DFT results

1L-SiH/1L-BiTeCl by HSE06 with r2SCAN's spin-orbit shift (remark: unreliable, as it has next to no gap) => calculated band gap E_g of SiH 2.91 eV